DFT results

Calculations on 2 H added to a regular C-C bond near the interface of SiO2 on polar-face 4H-SiC (model 4) (1.1 Å from the SiO2/4H-SiC(0001) Si-face interface (interface 1), on the 4H-SiC side) with HSE06 (remark: one site in one model; one charge is only metastable; this method missed its lab check) yield a position of the +1/0 charge transition level relative to the valence-band maximum of 4H-SiC of -0.09 eV and a position of the 0/-1 charge transition level relative to the valence-band maximum of 4H-SiC of 4.60 eV.